DFT results

Compound  Space group  System  Method  Remark  Result
the gas-phase dissociative electron attachment e⁻ + CH2Cl → CH2 + Cl⁻  -  -  CCSD(T)//ωB97X-D3(BJ)  not checked against measurements  minimum energy thermochemically required for the reaction at 0 K 0.47 eV
amorphous InGaZnO4 of low density (4.75 g/cm³)  -  In atom (neighbours O at 2.11, 2.13, 2.16 and 2.31 Å; nearest metal Zn at 2.77 Å; 2.84 Å from the defect) with the most spin in its sphere at an O vacancy (charge +1; the missing O was bonded to 2 In, 1 Ga and 1 Zn; nearest metals Ga at 1.9 Å, Zn at 2.4 Å, In at 2.7 Å, In at 2.8 Å and Zn at 3.4 Å)  HSE06 on r²SCAN geometries  a learned potential made the glass; this form is never the stable one in HSE06  s-projected atomic spin population (PAW sphere) 0.107 electrons; n_p↑ − n_p↓ within the atomic PAW sphere 0.069 electrons; local d spin magnetization in the PAW sphere 0.015 electrons
second transition state in the aqueous cleavage of the Si-N bond of SiF-NH at a corner of the cage Si4(NH)6, whose other corners bear H (a cluster model of silicon nitride) by water  -  3 further explicit waters, in pure water, associative path; at this point: Si-N breaks  B3LYP-D4/C-PCM  -  Si–N(leaving group) distance 2.476 Å; magnitude of the imaginary vibrational frequency 141 cm-1
wurtzite gallium nitride  P6₃mc, no. 186  Moᵢ, spin magnetic moments of 3 and 2 μB in charge states +3 and +2, respectively  DD-r²SCAN  -  transition level ε(3+/2+) measured from the VBM 1.83 eV; transition level ε(3+/2+) measured down from the CBM 1.86 eV
substitutional Th at the Σ5(210)[001] symmetric tilt grain boundary in fcc Ir  -  GB coverage: 1 Th/(0.17 nm²), loading: tension along the GB normal, T: 0 K, lateral lattice: fixed, bicrystal: 30 sites, min. width: 3.9 Å, GB spacing: 13 Å, strain reference: clean bicrystal length  DFT-r2SCAN  -  distance between the Ir-Ir neighbours that the load stretches most (at 0% strain) 2.68 Å; largest void radius r_void to the nearest atomic center at ε = 0% 2.3 Å; largest void radius r_void to the nearest atomic center at ε = 18% 2.7 Å; largest lateral slip between neighbouring atoms (at 18% strain) 2.3 Å
the reaction SiH2Cl2* → SiH2Cl* + Cl* on Si-terminated Mo3Si(110)  -  -  r²SCAN+rVV10//rev-vdW-DF2  the same calculation in rev-vdW-DF2 missed its lab check  transition-state energy relative to the adsorbed reactant 0.32 eV; transition-state energy referenced to the vapor-phase reactant -1.35 eV
hydroxylated monoclinic ZrO₂(-111) slab carrying 4.5 bridging OH groups per square nanometer  -  band of the antisymmetric Mo-O stretch of O bonded to Mo and Zr (2 modes per cell) at the reacting site after the step O-H* + MoO2Cl2 → O-MoO2Cl* + HCl, cell area 1.3 nm²  rev-vdW-DF2  the product may have lower forms  average interatomic distance in the bonds that stretch 1.783 Å
Pt₅SnP  P4/mmm, no. 123  crystal structure from r2SCAN  DFT-r2SCAN  the lattice has imaginary phonons at 295 K in one or more functionals  G/A (ballistic) across (001) 0.498 ×10¹⁵ S/m²; G/A (ballistic) across (100) 0.369 ×10¹⁵ S/m²; G/A (ballistic) across (110) 0.406 ×10¹⁵ S/m²; G/A (ballistic) across (101) 0.432 ×10¹⁵ S/m²; G/A (ballistic) across (111) 0.428 ×10¹⁵ S/m²
reactant complex of the gas-phase ligand exchange Ir(acac)(CO)2 + AlCl3 → IrCl(CO)2 + Al(acac)Cl2  -  singlet; acac: acetylacetonate  ωB97M-V//ωB97X-D3(BJ)  not checked against measurements  ΔH(298 K) relative to separated reactants -112.7 kJ mol⁻¹
antipolar Pbca phase of Hf₀.₅Zr₀.₅O₂ with 6.25% of the cations replaced by La, another 6.25% by Al and 3.12% of the O atoms removed for charge compensation  -  stress-free, Hf₁₄Zr₁₄La₂Al₂O₆₂ SQS supercell, one configuration  DFT-r2SCAN  not checked against measurements  smallest of the three pseudocubic lattice parameters 5.063 Å; middle pseudocubic lattice parameter 5.125 Å; max(a_pc, b_pc, c_pc) 5.210 Å
non-crystalline SiBCN with 8 atom % H (represented by Si₂₈B₂₄N₅₄C₈H₁₀)  -  reaction Si-C + NH3 → Si-NH2 + H-C of one molecule with one Si-C bond, one typical bond, r = 1.88 Å, θ(Si–C–X) = 77°/99°/115°, nearest neighbors of attacked Si: 3 N and 1 C, of leaving C: 1 B and 3 Si  PBE0-D3(BJ) on r²SCAN+rVV10 geometries  the glass is a bond-switching model; this glass's gap and easiest reactions may be those of defects  calculated band gap E_g at Γ of the pristine host (no molecule present) 3.95 eV; calculated Γ-point electronic gap of the cell in the initial state (molecule in place, not yet reacted) 4.22 eV; calculated Γ-point band gap of the product supercell 4.07 eV
dissociative electron attachment to gas-phase YCl₂(NCO) producing YCl₂⁻ and NCO  -  -  CCSD(T)//ωB97X-D3(BJ)  not checked against measurements  minimum energy thermochemically required for the reaction at 0 K 3.72 eV
half-monolayer (2×1) phase of O in triply coordinated sites on Mo(110)  -  surface Mo atom (bonded to O and 10 Mo, and to O and C of the adsorbate; 1.2 Å below the adsorbate-free surface's top heavy atom; one of 2 alike) beside intact adsorbed CoCp(CO)2, adsorbate coverage of 0.89 per nm²  PBEsol ΔSCF on r²SCAN+rVV10 geometries  its lab check passed, but had no case like this  Fermi-referenced Mo 3d5/2 XPS binding energy calibrated to a single measured peak 228.14 eV; Mo 3d5/2 binding energy shift relative to the substrate peak 0.24 eV
O vacancy with one extra Cl atom near the interface between (001)-oriented bixbyite In₂O₃ and an amorphous Al₂O₃ overlayer  -  a-Al₂O₃ side of interface 1, d = 0.1 Å  DFT-HSE06  one site in one model; a nearby site is lower; a lower state of another sort isn't counted; a lower structure may be missing; not checked against measurements  binding energy with respect to free atomic chlorine (positive if bound) for E_F at the valence band edge of bixbyite-type In₂O₃ -0.57 eV; binding energy relative to an isolated Cl atom with the Fermi level at midgap of bixbyite In₂O₃ (positive = bound) 0.73 eV; E_b vs. free Cl atom (E_F = E_c of bixbyite In₂O₃, > 0 if bound) 2.03 eV
clean TiN(100)  -  reaction MoO2Cl2 → MoO2Cl* + Cl* at a full inhibitor layer of hexamethyldisilazane (bound by SiMe3(NHSiMe3) → Si2C6H18N* + ½ H2; 1.7 per nm²), less one molecule per cell,, 1.78 nm² supercell  rev-vdW-DF2//r²SCAN+rVV10  not checked against measurements; its electronic state is in doubt  transition-state energy relative to the separated reactants -3.54 eV; barrier height measured from the adsorbed state 0.78 eV; ΔE_TS, inhibited minus uninhibited surface, each at its best site -0.28 eV; energy of the adsorbed products relative to the separated reactants -3.85 eV
β-Si₃N₄ (0001) surface with NH₂ and NH densities of 6.0 and 6.0 nm⁻², respectively  -  reaction N-AlCl2* + NH3 → N-AlCl(NH2)* + HCl (co-reactant's ligand exchange; following N-H* + AlCl3 → N-AlCl2* + HCl; the grafted Al is bonded to one N and two NH2 of the surface), 1.50 nm² surface cell  transition-state theory on HSE06-D3(BJ)//r²SCAN+rVV10  r2SCAN+rVV10 missed its lab check on barriers; the products lie above the transition state  base-10 logarithm of the per-site rate (s⁻¹, per free site) of barrier crossing from the gas at 1 Torr and 100 °C -3.3; base-10 logarithm of the per-site rate (s⁻¹, per free site) of barrier crossing from the gas at 1 Torr and 200 °C -2.1; base-10 logarithm of the per-site rate (s⁻¹, per free site) of barrier crossing from the gas at 1 Torr and 300 °C -1.2; base-10 logarithm of the per-site rate (s⁻¹, per free site) of barrier crossing from the gas at 1 Torr and 400 °C -0.7; log k (base 10, s⁻¹) relative to an intermediate as the starting state, T = 100 °C 1.9; log k (base 10, s⁻¹) relative to an intermediate as the starting state, T = 200 °C 4.2